Calculated properties

DFT (PBE) gives Ga2NP in P3m1 (-0.75% uniaxial strain along [11-20]) a calculated band gap of 0.0 eV.

DFT (PBEsol) predicts that CuPSe2 in R3m (remark: doubtful) has a density of states within about 0.2 eV of the Fermi level of 0.103 states/eV per atom.